DFT results

At the HSE06 level, ordered Ti₀.₅Zr₀.₅Ni (Amm2) shows a density of states within about 0.2 eV of the Fermi level of 0.411 states/eV per atom and a mean Fermi velocity of 3.723 10⁵ m/s.

According to HSE06, Co2As2O7 (C2/m) (at 15 GPa) (remark: without LO-TO splitting) has a highest zone-center phonon frequency of 1095 cm⁻¹.

At the HISS level, HfS₅SeSn₂ (P3m1) shows a calculated smallest direct gap of 2.267 eV.

According to r²SCAN, SrAu2Te2 (I4/mmm) has a formation energy of -0.62 eV per atom.

According to GGA-PBEsol, Ag₂Se₃Si (Cmc2₁) has a volume of 23.9 Å³ per atom.

At the PET-MAD-S 1.6 (machine-learned potential) level, Pt₂ScY (Amm2) shows a lowest optical phonon at the zone centre (negative if imaginary) of 75.84 cm⁻¹.

According to PET-MAD-S 1.6 (machine-learned potential), AuLiMgTi (F-43m) (remark: without LO-TO splitting) has a highest zone-center phonon frequency of 365 cm⁻¹.

According to rVV10, ordered NaGaS₀.₅Se₁.₅ (R3m) has a formation energy of -0.21 eV per atom.

At the r²SCAN level, MoS₂Se₂V (P3m1) (under 3 GPa) shows a net magnetic moment of 0.16 μB per atom.

At the MN15 level, ordered Ga₀.₅Al₀.₅As₀.₇₅Sb₀.₂₅ (Cmm2) (+2% [010] uniaxial strain) shows a volume of 24.2 Å³ per atom.

According to PET-OMAD-S (machine-learned potential), MoV₂ (I4/mmm) has a formation energy of -0.10 eV per atom.

At the GLLB-SC level, BeHgZnS3 (Imm2) shows a calculated band gap of 2.47 eV.

At the r²SCANh level, As₂Fr₂Ga₂O (C2/m) shows a calculated band gap of 1.69 eV.

At the GGA-PBEsol level, Sb₃Se₂ (R-3m) ((0001) in-plane biaxial strain of -3.6%, no out-of-plane cell relaxation) shows a density of states within about 0.2 eV of the Fermi level of 0.545 states/eV per atom, an energy relative to the unstrained cell of 25.60 meV/atom and a mean in-plane stress, positive in tension of -4.553 GPa.

According to r²SCAN, double perovskite Ba₂LuO₆Sb has a formation energy of -3.01 eV per atom.

At the GGA-PBEsol level, SiVZr (P4/nmm) (remark: without LO-TO splitting) shows a highest zone-center phonon frequency of 384 cm⁻¹.